Sc5PtAl4 (space group P4/mmm, #123) by r²SCAN => states at the Fermi level per eV per atom of its element (Sc 3d) 0.49, states at the Fermi level per eV per atom of its element (Pt 5d) 0.23, states at the Fermi level per eV per atom of its element (Al 3p) 0.13
YAg2F6 (space group Immm) by r²SCAN => states at the Fermi level per eV per atom of its element (Ag 4d) 0.67, states at the Fermi level per eV per atom of its element (Y 4d) 0.010, states at the Fermi level per eV per atom of its element (F 2p) 0.088
ScCoNiP2 (space group I-4m2, #119) by r²SCAN => states at the Fermi level per eV per atom of its element (Sc 3d) 0.33, states at the Fermi level per eV per atom of its element (Co 3d) 0.94, states at the Fermi level per eV per atom of its element (Ni 3d) 0.52, states at the Fermi level per eV per atom of its element (P 3p) 0.11
Hf4Ir2Cu3 (space group P-3m1, #164) by r²SCAN => states at the Fermi level per eV per atom of its element (Hf 5d) 0.69, states at the Fermi level per eV per atom of its element (Ir 5d) 0.22, states at the Fermi level per eV per atom of its element (Cu 3d) 0.11
La2Ga4Al3 (space group Cmce, #64) by r²SCAN => states at the Fermi level per eV per atom of its element (La 5d) 0.46, states at the Fermi level per eV per atom of its element (La 4f) 0.11, states at the Fermi level per eV per atom of its element (Ga 4s) 0.056, states at the Fermi level per eV per atom of its element (Ga 4p) 0.32, states at the Fermi level per eV per atom of its element (Al 3p) 0.16
NiIr (space group Pnma, #62) by r²SCAN => states at the Fermi level per eV per atom of its element (Ni 3d) 1.10, states at the Fermi level per eV per atom of its element (Ir 5d) 1.12
Zr3SnB (space group Cmcm, #63) by r²SCAN => states at the Fermi level per eV per atom of its element (Zr 4d) 0.73, states at the Fermi level per eV per atom of its element (Sn 5s) 0.011, states at the Fermi level per eV per atom of its element (Sn 5p) 0.16, states at the Fermi level per eV per atom of its element (B 2p) 0.13
LaPtCu (space group P63/mmc, #194) by r²SCAN => states at the Fermi level per eV per atom of its element (La 5d) 0.92, states at the Fermi level per eV per atom of its element (La 4f) 0.082, states at the Fermi level per eV per atom of its element (Pt 5d) 0.19, states at the Fermi level per eV per atom of its element (Cu 3d) 0.086
MgPdPtGa (space group F-43m, #216) by r²SCAN => states at the Fermi level per eV per atom of its element (Pd 4d) 0.29, states at the Fermi level per eV per atom of its element (Pt 5d) 0.33, states at the Fermi level per eV per atom of its element (Ga 4s) 0.085, states at the Fermi level per eV per atom of its element (Ga 4p) 0.48
SrMgCu2Ga2 (space group P-3m1, #164) by r²SCAN => states at the Fermi level per eV per atom of its element (Sr 4d) 0.49, states at the Fermi level per eV per atom of its element (Cu 3d) 0.082, states at the Fermi level per eV per atom of its element (Ga 4s) 0.036, states at the Fermi level per eV per atom of its element (Ga 4p) 0.54
Sc8CoSn2 (space group Immm, #71) by r²SCAN => states at the Fermi level per eV per atom of its element (Sc 3d) 0.98, states at the Fermi level per eV per atom of its element (Co 3d) 0.44, states at the Fermi level per eV per atom of its element (Sn 5s) 0.009, states at the Fermi level per eV per atom of its element (Sn 5p) 0.14
SbTe2 (space group P-3m1, #164) by r2SCAN+rVV10 => states at the Fermi level per eV per atom of its element (Sb 5s) 0.24, states at the Fermi level per eV per atom of its element (Sb 5p) 0.084, states at the Fermi level per eV per atom of its element (Te 5s) 0.010, states at the Fermi level per eV per atom of its element (Te 5p) 0.82
Ti2CrNiIr2Al2 (space group P-4m2, #115) by r²SCAN => states at the Fermi level per eV per atom of its element (Ti 3d) 0.43, states at the Fermi level per eV per atom of its element (Cr 3d) 0.89, states at the Fermi level per eV per atom of its element (Ni 3d) 1.12, states at the Fermi level per eV per atom of its element (Ir 5d) 0.28, states at the Fermi level per eV per atom of its element (Al 3p) 0.11
RhSb2O6 (space group P42/mnm, #136) by r²SCAN => states at the Fermi level per eV per atom of its element (Rh 4d) 0.54, states at the Fermi level per eV per atom of its element (Sb 5s) 0.23, states at the Fermi level per eV per atom of its element (Sb 5p) 0.042, states at the Fermi level per eV per atom of its element (O 2p) 0.096
Fe2IrAl (space group F-43m) by r²SCAN => states at the Fermi level per eV per atom of its element (Fe 3d) 0.90, states at the Fermi level per eV per atom of its element (Ir 5d) 0.50, states at the Fermi level per eV per atom of its element (Al 3p) 0.17
MgPdAs (space group P4/nmm) by r²SCAN => states at the Fermi level per eV per atom of its element (Pd 4d) 0.48, states at the Fermi level per eV per atom of its element (As 4s) 0.032, states at the Fermi level per eV per atom of its element (As 4p) 0.73
YFe2Al (space group Pmma, #51) by r²SCAN => states at the Fermi level per eV per atom of its element (Y 4d) 0.50, states at the Fermi level per eV per atom of its element (Fe 3d) 0.45, states at the Fermi level per eV per atom of its element (Al 3p) 0.28
Y20Sn12C (space group P2/m, #10) by r²SCAN => states at the Fermi level per eV per atom of its element (Y 4d) 0.71, states at the Fermi level per eV per atom of its element (Sn 5s) 0.007, states at the Fermi level per eV per atom of its element (Sn 5p) 0.093, states at the Fermi level per eV per atom of its element (C 2p) 0.12
EuZnGe (space group P63/mmc, #194) by r²SCAN => states at the Fermi level per eV per atom of its element (Eu 5d) 0.40, states at the Fermi level per eV per atom of its element (Eu 4f) 0.90, states at the Fermi level per eV per atom of its element (Zn 3d) 0.007, states at the Fermi level per eV per atom of its element (Ge 4s) 0.005, states at the Fermi level per eV per atom of its element (Ge 4p) 0.17
Pd2Pt9Sb (space group P4/mmm, #123) by r²SCAN => states at the Fermi level per eV per atom of its element (Pd 4d) 1.52, states at the Fermi level per eV per atom of its element (Pt 5d) 1.26, states at the Fermi level per eV per atom of its element (Sb 5s) 0.16, states at the Fermi level per eV per atom of its element (Sb 5p) 0.17
SrHg2In2 (space group I4/mmm, #139) by r²SCAN => states at the Fermi level per eV per atom of its element (Sr 4d) 0.43, states at the Fermi level per eV per atom of its element (Hg 5d) 0.020, states at the Fermi level per eV per atom of its element (In 5s) 0.066, states at the Fermi level per eV per atom of its element (In 5p) 0.44
ScMgZrCu (space group P4mm, #99) by r²SCAN => states at the Fermi level per eV per atom of its element (Sc 3d) 1.05, states at the Fermi level per eV per atom of its element (Zr 4d) 1.68, states at the Fermi level per eV per atom of its element (Cu 3d) 0.086
Na6CdF12 (space group R-3) by r²SCAN => states at the Fermi level per eV per atom of its element (Cd 4d) 0.77, states at the Fermi level per eV per atom of its element (F 2p) 0.30
LaCuZn2 (space group Cmcm, #63) by r²SCAN => states at the Fermi level per eV per atom of its element (La 5d) 0.85, states at the Fermi level per eV per atom of its element (La 4f) 0.086, states at the Fermi level per eV per atom of its element (Cu 3d) 0.052, states at the Fermi level per eV per atom of its element (Zn 3d) 0.009